Calculated properties

Task: estimate the DD-PBE0 on HSE06 geometries result for technetium substituting for aluminum in alpha-Al₂O₃ (charge -1, spin 1/2, about C3 symmetry, nucleus: Al with 6 O at 1.81 to 1.99 Å, 3.52 Å from the atom with the most spin, mean of 3 alike) (remark: the isotropic part lacks core polarization).
Answer: ²⁷Al isotropic hyperfine coupling constant -1.58 MHz and ²⁷Al dipolar hyperfine coupling b (A∥ = a_iso + 2b) 0.39 MHz

Q: What does HSE06 give for a complex of titanium substituting for aluminum and germanium substituting for aluminum in AlN (aluminum nitride) (charge +1, spin 1/2, about Cs symmetry, nucleus: Al with 4 N at 1.88 to 1.91 Å, 3.02 Å from the atom with the most spin) (remark: the isotropic part lacks core polarization)?
A: The ²⁷Al isotropic hyperfine coupling constant is 21.0 MHz and the ²⁷Al dipolar hyperfine coupling b (A∥ = a_iso + 2b) is 0.93 MHz.